crystal  space group  method  largest principal refractive index at 450 nm
CaSnF4  #123  r2SCAN with the gap of HSE06, with independent particles  1.79
α-bismuth orthotantalate  -  r2SCAN with the gap of HSE06, with independent particles  2.37
ordered In0.125Al0.875N  #8  r2SCAN with the gap of HSE06, with independent particles  2.16
Bi3InTa4O16  P1  r2SCAN with the gap of HSE06, with independent particles  2.44
Ba3MgNb2O9 (barium magnesium niobium oxide)  #164  r2SCAN with the gap of HSE06, with independent particles  2.21
tetragonal perovskite strontium tin oxide  -  r2SCAN with the gap of HSE06, with independent particles  1.99